crystal & symmetry & system & theory & plasma frequency of the Drude term [eV] \\
\hline
ordered Sr$_{0.5}$Ca$_{0.5}$NiH$_{3}$ & P4/mmm, #123 & - & r2SCAN, from the optical spectrum & 5.00 \\
CuS$_{2}$Zn & R3m, #160 & - & r2SCAN, from the optical spectrum & 2.21 \\
GaLiMg & Pnma, #62 & - & r2SCAN, from the optical spectrum & 3.83 \\
Zr2TiS3Cl3 & Pmmn & - & r2SCAN+rVV10, from the optical spectrum & 2.79 \\
GeLiMg$_{4}$Pd$_{4}$Sb$_{3}$ & R3m, #160 & - & r2SCAN+rVV10, from the optical spectrum & 4.89 \\
Ag$_{2}$Ge$_{3}$Hg$_{3}$S$_{6}$ & I-4m2, #119 & - & r2SCAN+rVV10, from the optical spectrum & 3.29 \\
Nb$_{4}$Sb$_{2}$Si & I4/mcm, #140 & - & r2SCAN, from the optical spectrum & 3.12 \\
Ba$_{6}$In$_{2}$Ni & P-62m, #189 & wavelength: 633, thickness: 10 & PBEsol, from the optical spectrum & 1.80 \\